| crystal | case | method | remark | log10 of the rate constant of crossing the barrier in s⁻¹ (100 °C) | log10 of the rate constant of crossing the barrier in s⁻¹ (200 °C) | log10 of the rate constant of crossing the barrier in s⁻¹ (300 °C) | log10 of the rate constant of crossing the barrier in s⁻¹ (400 °C) |
|---|---|---|---|---|---|---|---|
| OH-terminated amorphous SiO2 (4.1 OH nm⁻²) | reaction O-H* + O-Si(OH)3* → (O)2Si(OH)2* + H2O (condensation; following O-H* + SiCl4 → O-SiCl3* + HCl and then O-SiCl3* + H2O → O-SiCl2(OH)* + HCl and then O-SiCl2(OH)* + H2O → O-SiCl(OH)2* + HCl and then O-SiCl(OH)2* + H2O → O-Si(OH)3* + HCl; the grafted Si is bonded to one O of the surface), slab area 1.45 nm² per cell | transition-state theory on r2SCAN+rVV10 | not checked against measurements; one patch of a glass that a learned potential made | -2.5 | 0.5 | 2.4 | 3.8 |